{"formula": "Ba2BiNbO6", "sg": "C2/m", "case": "+0.8% uniaxial strain along [001]", "xc": "DFT (r2SCAN)", "V/N [Å³/atom]": 16}
{"formula": "orthorhombic BaS2Sc2Se2", "sg": "Cccm, orthorhombic", "xc": "DFT (r2SCAN)", "V/N [Å³/atom]": 30}
{"formula": "trigonal CaO6Pd2Ra", "sg": "P3m1, trigonal", "xc": "MS1", "V/N [Å³/atom]": 15}
{"formula": "CdZnSSe", "sg": "P-4m2", "xc": "PET-MAD-S 1.6 (machine-learned potential)", "V/N [Å³/atom]": 24}
{"formula": "cubic Cl6Cs2IrLi", "sg": "Fm-3m, cubic", "xc": "HSE12s", "V/N [Å³/atom]": 26}
{"formula": "rhombohedral ordered Ba0.5Ca0.5TiO3", "sg": "R3, rhombohedral", "xc": "DFT (r2SCAN)", "V/N [Å³/atom]": 13}
{"formula": "Mg2Cd3S5", "sg": "Imm2", "case": "+2% biaxial strain in the (100) plane", "xc": "SevenNet-l3i5+D3(BJ) (machine-learned potential)", "V/N [Å³/atom]": 24}
{"formula": "monoclinic Se2Te", "sg": "C2, monoclinic", "case": "[010] axis strained uniaxially by -3%", "xc": "optB88-vdW", "remark": "doubtful: it relaxed to a cell whose proportions differ from the given one's by over 8%", "V/N [Å³/atom]": 29}